Computed values

formula	method	remark	result
vapor-phase protonolysis of Al(CH3CH(CH3)O)(CH3)2 with CH3CH2OH, yielding Al(CH3CH(CH3)O)(CH3CH2O)(CH3) + CH4	ωB97M-V//ωB97X-D3(BJ)	this method missed its lab check on activation energies	activation enthalpy at 298 K (from separated reactants, singlet path) -17.9 kJ/mol
vapor-phase conversion of AlF3 to Al(CH3C(O)O)F2 by protonolysis with CH3C(O)OH (byproduct HF)	ωB97M-V//ωB97X-D3(BJ)	this method missed its lab check on activation energies; the saddle lies below the separated products	activation enthalpy at 298 K (from separated reactants, singlet path) -59.4 kJ/mol
gas-phase abstraction reaction of SiCl(CH3)3 with CF3 to give SiCl(CH2)(CH3)2 and CHF3	r2SCAN-D4//ωB97X-D3(BJ)	the same calculation in ωB97M-V missed its lab check on activation energies	activation enthalpy at 298 K (from separated reactants, doublet path) 22.5 kJ/mol
gas-phase ligand-exchange reaction HfH3(CH3O) + SiH4 → HfH4 + SiH3OCH3	ωB97M-V//ωB97X-D3(BJ)	not checked against measurements; the saddle lies below the separated products	activation enthalpy at 298 K (from separated reactants, singlet path) 69.9 kJ/mol
gas-phase ligand-exchange reaction SnCl2 + SiH2I2 → SnClI + SiH2ClI	ωB97M-V//ωB97X-D3(BJ)	not checked against measurements	activation enthalpy at 298 K (from separated reactants, singlet path) 35.8 kJ/mol
gas-phase ligand-exchange reaction WO2Cl2 + SiH2Cl2 → WH(O)2Cl + SiHCl3	PW6B95-D3(BJ)//ωB97X-D3(BJ)	not checked against measurements	activation enthalpy at 298 K (from separated reactants, singlet path) 96.4 kJ/mol
gas-phase ligand-exchange reaction SnH2Cl2 + BH3 → SnH3Cl + BH2Cl	ωB97M-V//ωB97X-D3(BJ)	not checked against measurements	activation enthalpy at 298 K (from separated reactants, singlet path) 0.8 kJ/mol
the gas-phase protolysis Ti(N(CH3)2)3Cp + HCOOH → Ti(N(CH3)2)3(HCOO) + CpH	r2SCAN-D4//ωB97X-D3(BJ)	the same calculation in ωB97M-V missed its lab check on activation energies; part of the path wasn't followed, so the barrier may be higher	activation enthalpy at 298 K (from separated reactants, singlet path) 42.0 kJ/mol